Computed values

| formula | space group | case | theory | result |
|---|---|---|---|---|
| HfPtAl | P63/mmc, No. 194 | in the unit cell of TiPtAl | PBEsol | lowest q = 0 optical phonon frequency ν_opt (minus sign if imaginary) 97.88 1/cm |
| Ta5W4 | P-3m1, No. 164 | - | PBEsol | lowest q = 0 optical phonon frequency ν_opt (minus sign if imaginary) 99.44 1/cm; e-ph resistivity at room temperature (I ∥ ab) 8.085 uOhm cm; 300 K lattice-scattering resistivity along c 9.909 uOhm cm; EPC constant λ 0.415; conduction-electron mean free path at room temperature 9.480 nm |
| InAlMo2O8 | P-3m1, No. 164 | -0.5% biaxial strain parallel to (0001) | r2SCAN | lowest q = 0 optical phonon frequency ν_opt (minus sign if imaginary) -40.94 1/cm; average high-frequency dielectric constant 3.493; direction-averaged n(0) 1.869; linear birefringence (e-ray index minus o-ray index) -0.086 |
| monoclinic hafnium molybdate | C2/c, No. 15 | uniaxial [100] strain of +3% | HISS | lowest q = 0 optical phonon frequency ν_opt (minus sign if imaginary) 66.37 1/cm |
| RbVTe3 | C2221 | on the lattice of CsVTe3 | r2SCAN | lowest q = 0 optical phonon frequency ν_opt (minus sign if imaginary) 19.28 1/cm |
| Nb4Mo3Pt | Pmmm, No. 47 | - | MACE-MPA-0 (machine-learned potential) | lowest q = 0 optical phonon frequency ν_opt (minus sign if imaginary) 80.78 1/cm |
| InAlSe3 | C2/m, No. 12 | P = 1.5 GPa | rVV10 | lowest q = 0 optical phonon frequency ν_opt (minus sign if imaginary) 38.49 1/cm |
| ScIrGa2 | Cmcm, No. 63 | P = 3 GPa | HISS | lowest q = 0 optical phonon frequency ν_opt (minus sign if imaginary) 71.42 1/cm |
| K2Na2ThS4 | C2/m, No. 12 | - | r2SCAN | lowest q = 0 optical phonon frequency ν_opt (minus sign if imaginary) 83.50 1/cm; average high-frequency dielectric constant 3.463; direction-averaged n(0) 1.861 |
| V2Pd3 | I4/mmm, No. 139 | - | HSE06 | lowest q = 0 optical phonon frequency ν_opt (minus sign if imaginary) 88.50 1/cm |
| NbTaWMo | Cmm2, No. 35 | - | PET-OMat-S (machine-learned potential) | lowest q = 0 optical phonon frequency ν_opt (minus sign if imaginary) 86.33 1/cm |
| Ti2MoAlN2 | Imm2, No. 44 | - | PET-MAD-S 1.6 (machine-learned potential) | lowest q = 0 optical phonon frequency ν_opt (minus sign if imaginary) 172.2 1/cm |